* GaNi2Mg (Fm-3m, #225): r2SCAN density ρ 7.03 g/cc, E_hull (compound itself excluded from the hull) 41 meV per atom, crystal binding energy relative to isolated atoms 3.76 eV/atom, N(E_F) 0.56 per eV per atom
* IrDySi (Pnma, #62): r2SCAN density ρ 11.92 g/cc, E_hull (compound itself excluded from the hull) -24 meV per atom, N(E_F) 0.34 per eV per atom
* AgNO3 (R-3c, #167): r2SCAN density ρ 4.31 g/cc, E_hull (compound itself excluded from the hull) 8 meV per atom, crystal binding energy relative to isolated atoms 3.53 eV/atom; vs experimental value: AgNO3 (Pbca): density = 4.352 g/cm³ (given as specific gravity)
* SnPt2La (P63/mmc, #194): r2SCAN density ρ 12.11 g/cc, E_hull (compound itself excluded from the hull) 54 meV per atom, crystal binding energy relative to isolated atoms 5.65 eV/atom, N(E_F) 0.50 per eV per atom
* RhPtF5 (P2/c, #13): r2SCAN density ρ 7.04 g/cc, E_hull (compound itself excluded from the hull) 44 meV per atom, crystal binding energy relative to isolated atoms 3.72 eV/atom
* Pb2TeO5 (C2/c): r2SCAN+rVV10 density ρ 8.87 g/cc, E_hull (compound itself excluded from the hull) -31 meV per atom, crystal binding energy relative to isolated atoms 4.19 eV/atom; vs experimental value: density = 8.806 g/cm³ (ottoite, calculated from X-ray cell)
* Sr2MnZrO6 (Fm-3m): r2SCAN+U density ρ 5.58 g/cc
* HfTb2N2S2 (P21/c, #14): r2SCAN density ρ 7.56 g/cc, E_hull (compound itself excluded from the hull) 31 meV per atom